crystal & symmetry & system & theory & remark & result \\
\hline
monoclinic TaNbCN & Pm, #6 & +3% uniaxial strain along [100], other dimensions held & DFT-PBE & - & density of states within about 0.2 eV of the Fermi level 0.587 states/eV per atom; energy relative to the unstrained cell 8.838 meV/atom; uniaxial stress, positive in tension 6.923 GPa \\
trigonal TiMoSSe3 & P3m1, #156 & on the lattice of TaMoSSe3 & DFT-PBE & doubtful & density of states within about 0.2 eV of the Fermi level 0.167 states/eV per atom \\
hexagonal WVS4 & P-6m2, #187 & - & DFT-r2SCAN & - & density of states within about 0.2 eV of the Fermi level 0.141 states/eV per atom; spin polarisation near the Fermi level -58.13 %; largest spin moment on one atom 0.850 μB \\
trigonal HfSeTe & P-3m1, #164 & on the lattice of MoSeTe & r²SCAN+rVV10 & - & density of states within about 0.2 eV of the Fermi level 0.726 states/eV per atom \\